formula & symmetry & functional & result \\
\hline
tetragonal Cu1 F6 Hg1 Rb2 & I4/mmm, no. 139 & r²SCAN & effective valence band density of states (300 K) 7.2e+19 cm^-3; VB1–VB2 splitting in the spin channel of the VBM 1.05 eV; separation of the valence-band edges of the two spin channels 0.43 eV \\
Li3B5O8(OH)2 & P41212 & r²SCAN & computed E$_{g}$ (direct) 6.67 eV \\